Computed values

Within r²SCAN+U, NiRhTeO6 (space group P42nm) is found to have an absolute difference between majority- and minority-spin VBM energies of 0.15 eV and a conduction band edge splitting ΔEc between spin channels of 0.83 eV.